Task: estimate the SevenNet-l3i5 (machine-learned potential) result for Mg3Sc4Rh [P4/mmm].
Answer: volume 21.9 Å³/atom

Q: What does PET-OMat-S (machine-learned potential) give for GdCuO2 [P63/mmc]?
A: The volume is 16.3 Å³/atom.